Calculated properties

The ligand transfer F* + SOCl2 → Cl* + SOFCl, which hands Cl to a top Si atom (originally bonded to 3 O and 1 F) on α-cristobalite SiO2(101) with 4.9 F per nm² (1.63 nm² cell) was studied in ωB97M-V//r²SCAN+rVV10 with a CCSD(T) cluster correction (remark: not checked against measurements), where its adsorption energy before reaction (negative if bound) equals -0.34 eV, its reaction energy (from the separated reactants to the separated products) equals 0.50 eV, its reaction energy (from the separated reactants to the adsorbed products, before desorption) equals 0.31 eV and its desorption energy of the gaseous product equals 0.19 eV. Within HSE06+rVV10 on r²SCAN+rVV10 geometries, Al adatom on freestanding h-BN (monolayer) with a four-atom pore, made by removing one N and its three neighbours, with each of the 6 rim atoms capped by a single H (remark: the same calculation in r2SCAN+rVV10 missed its lab check) is found to have a binding energy (at its deepest site, against the free atom, positive if bound) of 0.49 eV, an energy relative to the free atom (at the transition state for passing through) of 0.50 eV, an energy relative to an adatom on the pristine sheet (at its deepest site) of -0.17 eV and an energy relative to an adatom on the pristine sheet (at the transition state for passing through) of 0.83 eV. The band of the bend of GeH bonded to three Ge (6 modes per cell) at the reacting site before the step Ge-H* + MoO2Cl2 → Ge-MoO2Cl* + HCl on (2×1)-reconstructed Ge(100) surface with each dimer atom capped by a single H (1.3 nm² per periodic cell) was studied in PBEsol (remark: not checked against measurements; rough, from few k-points), where its infrared intensity (per cell, summed over both in-plane directions) equals 3300 km/mol. epsilon-Au3In (DFT-r2SCAN optimised structure, a_0 < c_0 < b_0) was studied in r²SCAN + Boltzmann transport with a constant mean free path (remark: this method missed its lab check; the mean Hall coefficient's sign depends on the scattering that is assumed; the bands' parts of the mean Hall coefficient nearly cancel, so unequal scattering could change even its sign), where its ordinary weak-field Hall coefficient at 295 K (negative if electron-like) (field along a) equals -0.412 ×10⁻¹⁰ m³/C, its ordinary weak-field Hall coefficient at 295 K (negative if electron-like) (field along b) equals 0.914 ×10⁻¹⁰ m³/C, its ordinary weak-field Hall coefficient at 295 K (negative if electron-like) (field along c) equals 0.493 ×10⁻¹⁰ m³/C and its ordinary weak-field Hall coefficient at 295 K (negative if electron-like) (averaged over directions) equals 0.332 ×10⁻¹⁰ m³/C. the tetragonal polymorph of HfO2 (P42/nmc) with titanium replacing 6.25% of the host cations (zero external stress, random alloy modelled by one Hf30Ti2O64 SQS) was studied in r2SCAN (remark: the same calculation in r2SCAN+rVV10 missed its lab check), where its energy relative to the polar Pca21 phase equals 59.0 meV per formula unit. a neutral Cl atom interacting with a neutral Mo atom in vacuum (spin treatment: unrestricted, state: lowest found) was studied in scalar-relativistic LDA (remark: unlike r2SCAN's), where its net number of unpaired spins (0.4 Å apart) equals 1, its net number of unpaired spins (0.45 Å apart) equals 1, its net number of unpaired spins (0.5 Å apart) equals 1, its net number of unpaired spins (0.9 Å apart) equals 1, its net number of unpaired spins (1.4 Å apart) equals 1 and its net number of unpaired spins (1.5 Å apart) equals 3. Within rev-vdW-DF2, C2H2 on Ir(111) with 7.8 preadsorbed CH per nm² (slab cell with a surface area of 1.03 nm²) is found to have a net Bader charge on the adsorbate of -0.29 e, a work function change on adsorption of -0.29 eV and a highest harmonic wavenumber of the adsorbate of 3046 cm-1. Within PBEsol on HSE06 geometries, nickel at an interstitial site (Ni(i)) in monoclinic HfO2 (space group P21/c) (charge +3, spin 1/2, about C1 symmetry, nucleus: O with 1 Ni at 1.83 Å and 3 Hf at 2.19 to 2.28 Å, 1.83 Å from the atom with the most spin) is found to have an isotropic ¹⁷O hyperfine coupling a of -2.29 MHz, an axial ¹⁷O hyperfine coupling b (A∥ = a + 2b) of 1.52 MHz, a quadrupole coupling eQVzz/h of ¹⁷O of -5.80 MHz and a net spin on the atom (in its Voronoi cell) of -0.002 electrons.